First-principles data

atomic N adsorbed on Ru(0001) precovered with 2.0 CH2CHCHCH2 per nm² (1.02 nm² cell) was studied in rev-vdW-DF2, where its d_min(N–Ru), adsorbate N to surface Ru equals 1.92 Å. CH3NH2 on the Al/Ru-terminated (110) surface of RuAl was studied in rev-vdW-DF2, where its d_min(N–Ru), adsorbate N to surface Ru equals 2.24 Å, its C-H bond length of the adsorbed species equals 1.10 Å, its C-N bond length of the adsorbed species equals 1.48 Å and its N-H bond length of the adsorbed species equals 1.02 Å.